[r²SCAN] MnCr2VTe6 [R-3]: density = 6.23 g/cm³, energy above competing phases = 26 meV/atom, cohesive energy = 3.34 eV/atom, states at Fermi level = 0.38 per eV per atom
[r²SCAN] tetragonal Be6MgC2N2 [P-4m2, No. 115]: density = 2.59 g/cm³, energy above competing phases = 41 meV/atom, cohesive energy = 5.15 eV/atom
[r2SCAN+rVV10] rhombohedral CdMgSb2 [R3m, No. 160]: density = 4.88 g/cm³, cohesive energy = 2.28 eV/atom, states at Fermi level = 0.192 per eV per atom
[r²SCAN] monoclinic NbLaBaO5 [P2_1/c, No. 14]: density = 6.09 g/cm³, energy above competing phases = 92 meV/atom, cohesive energy = 6.60 eV/atom
[r2SCAN+rVV10] trigonal VTe2 [P-3m1, No. 164]: density = 6.57 g/cm³, energy above competing phases = 105 meV/atom, cohesive energy = 3.73 eV/atom, states at Fermi level = 0.57 per eV per atom
[r²SCAN] tetragonal ZnRhTa2 [P4mm, No. 99], spin-unpolarized: density = 13.82 g/cm³, cohesive energy = 5.96 eV/atom, states at Fermi level = 0.64 per eV per atom
[r2SCAN+rVV10] triclinic In2SiS5 [P-1, No. 2]: density = 3.72 g/cm³, energy above competing phases = 59 meV/atom, cohesive energy = 3.89 eV/atom
[r²SCAN] orthorhombic Zr3SrCS5 [Pbam, No. 55]: density = 4.31 g/cm³, cohesive energy = 5.89 eV/atom, states at Fermi level = 0.156 per eV per atom